Crystal, Space group, Method, Remark, Formation energy [eV per atom]
trigonal Al4Cu5Co, P3m1, HSE06, "doubtful: the run may have ended in a false, metastable or unconverged electronic or spin state", 0.01